Formula & Space group & Case & Functional & Remark & Result & observed \\
\hline
ordered RuSe₀.₅S₁.₅ & P2₁, #4 & - & r²SCAN+rVV10 & - & density 6.74 g/cm³; energy above competing phases 25 meV/atom; cohesive energy 4.87 eV/atom & - \\
ordered Mg₀.₅Zn₀.₅O & Pna2₁, #33 & - & r²SCAN+rVV10 & - & net moment 0.00 μB per atom & - \\
ZnAl₂GeN₄ & I-42m, #121 & - & r2SCAN & - & volume 10.9 Å³ per atom & - \\
(411)-oriented Fe₇Au surface & Im-3m, #229 & - & r2SCAN & - & surface energy 2.17 J/m² & - \\
Ga4V2O9 & P-3c1 & - & r²SCAN+U & - & energy of a vacancy of O in a face 3.84 eV & - \\
PmHO & R-3m, #166 & - & vdW-DF3-opt2 & - & energy of formation -2.31 eV per atom & - \\
Sc3CO2 & C2/m & (10-1) surface & r2SCAN & - & surface energy 1.35 J/m² & - \\
(101)-oriented TiIrSi surface & Pnma, #62 & - & r2SCAN & - & work function 4.18 eV & - \\
KNdTe₂ & R-3m, #166 & - & derived from HSE06, and from the study of doping limits (r²SCAN+rVV10, against HSE06's band edges) & - & span between the two doping limits 2.51 eV & - \\
Ca₉Sn₃O₂ & P-3m1, #164 & - & G0W0 with spin-orbit coupling & - & theoretical band gap 0.71 eV & - \\
Pb15FeS48 & Cm & (20-1) surface & r²SCAN+rVV10 & - & surface energy 0.17 J/m² & - \\
(0001)-oriented Ba₂RhZn surface & P6₃/mmc, #194 & - & r2SCAN & on (0001), next to Ba, Rh and Zn & barrier to splitting adsorbed N2 in r2SCAN 1.54 eV; barrier to splitting gaseous N2 in r2SCAN 1.26 eV; energy of N2's fragments side by side in r2SCAN 0.25 eV; transition-state energy for splitting N2 in r2SCAN 1.261 eV & - \\
B2 RhGa & - & - & r²SCAN+rVV10 & - & density 10.69 g/cm³; energy above competing phases -68 meV/atom; cohesive energy 5.17 eV/atom; states at Fermi level 0.29 per eV per atom & - \\
Mg₃SeS₂ & P-3m1, #164 & - & HSE06 & - & theoretical band gap 2.96 eV & - \\
(110)-oriented Ca₈Ta₁₁AsO₃₈ surface & P2, #3 & - & r2SCAN & - & surface energy 1.00 J/m² & - \\
Y3AgS & Pnma & - & r2SCAN & - & energy of formation -1.02 eV per atom & - \\
Zn₂Co₃O₈ & P4₃32, #212 & - & r2SCAN & - & shear modulus 60 GPa; Young's modulus 160 GPa & - \\
Nb₂MnCo₃ & P6₃/mmc, #194 & - & r2SCAN & - & volume 13.2 Å³ per atom & - \\
antifluorite Mg2Ge & Fm-3m & - & r²SCAN, harmonic & - & lowest optical phonon at Γ (negative if imaginary) by r2SCAN 220 cm⁻¹; highest phonon at Γ without the LO shift by r2SCAN 262 cm⁻¹; lowest phonon among the waves that double the cell (negative if imaginary) by r2SCAN 94 cm⁻¹; most imaginary phonon (negative, or 0 if there is none) by r2SCAN 0 cm⁻¹; top of the phonon spectrum by r2SCAN 344 cm⁻¹; mean phonon frequency by r2SCAN 196 cm⁻¹ & - \\
In5P3Te3 & Cm & - & r²SCAN+rVV10 & - & energy of formation -0.35 eV per atom & - \\
(130)-oriented AgPtAsS₂ surface & Cmc2₁, #36 & - & RPBE & - & adsorption energy of C by RPBE 2.93 eV; adsorption energy of CH3 by RPBE 0.48 eV; adsorption energy of C less that of CH3 by RPBE 2.45 eV & - \\
TaFeSi₂ & Immm, #71 & - & r2SCAN & - & energy of formation -0.43 eV per atom & - \\
Pd₆BeSb₂ & P-62m, #189 & - & r2SCAN & - & shear modulus 48 GPa; Young's modulus 129 GPa & - \\
scheelite-type lead tungstate & I4₁/a, #88 & - & HSE06 & - & theoretical least direct gap 4.71 eV; theoretical band gap with spin-orbit coupling 4.30 eV; density 8.25 g/cm³; energy above competing phases -53 meV/atom & band gap = 3.9 eV (scheelite), density = 8.46 g/cm³ (given as specific gravity) \\
Ti₃SnO₈ & Immm, #71 & - & r2SCAN & - & volume 10.8 Å³ per atom & - \\
NbNi₂Ir & Cmcm, #63 & neutral V_Nb center & r²SCAN with the RPA's correction & - & energy of a vacancy of Nb with the RPA's correction 3.75 eV & - \\
Y₂NICl₂ & C2/m, #12 & - & r²SCAN+rVV10 & - & volume 27.3 Å³ per atom & - \\
Sr7MgTi12O32 & Cm & - & HSEsol & - & theoretical band gap with spin-orbit coupling 4.29 eV; density 4.34 g/cm³; energy above competing phases 60 meV/atom & - \\
Y₁₁RhF₃₆ & P1, #1 & - & PBE0 & - & net moment 0.00 μB per atom & - \\
Ag₂ZnGeTe₄ & I-4, #82 & start: HSE06 & G0W0@HSE06 & - & least direct gap by G0W0 from HSE06 1.16 eV; excess of the least direct gap over the band gap by G0W0 from HSE06 0.00 eV & - \\
CaNb2O4 & Pbcm & (001) surface & G0W0@r²SCAN, with the vacuum from r²SCAN & - & ionisation energy by G0W0 4.10 eV; electron affinity by G0W0 2.00 eV & - \\
ScSnO2 & R-3m & - & r²SCAN+rVV10 & - & volume 14.7 Å³ per atom & - \\